DFT results

Within DD-RSH-CAM, the point defect Bi_P⁰ in Ba₄PBiO (space group I4mm) (supercell size: 35 atoms) is found to have a calculated maximum gap around the Fermi energy of 1.249 eV and a calculated HOMO-LUMO gap of 1.249 eV. Within HSE06, InGaAlSb₃ (space group Pm) is found to have a calculated maximum gap around the Fermi energy of 0.817 eV and a calculated HOMO-LUMO gap of 0.817 eV.